Calculated properties

Ca2La2Ir8As7P (space group I4mm) | DFT-PBEsol (remark: doubtful: the cell and its end members may not have kept one structure) | energy of mixing from CaLaIr4P4 and CaLaIr4As4 in the P4/mmm structure: -3.242 meV/atom
orthorhombic CaLaIr4AsP3 (space group Imm2, no. 44) | PET-OMat-S (machine-learned potential) (remark: doubtful: the cell and its end members may not have kept one structure) | energy of mixing from CaLaIr4P4 and CaLaIr4As4 in the P4/mmm structure: -4.605 meV/atom